Simulation summary

Calculations on Ir$_2$Co$_3$PtAl$_2$ (space group Pmmm) (+1% (001) biaxial strain, out-of-plane dimension fixed) with r2SCAN yield a net magnetic moment of 0.83 μB/atom.
With PBEsol+SOC, we obtain for CsCo2Se2 (space group I4/mmm) a net magnetic moment of 0.34 μB/atom.
With HSE06, we obtain for PuPt$_3$ (space group P4/mmm) (remark: not the ground state) a net magnetic moment of 0.00 μB/atom.
Calculations on Cs$_2$MoOBr$_5$ (space group I4mm) with r2SCAN yield a net magnetic moment of 0.11 μB/atom.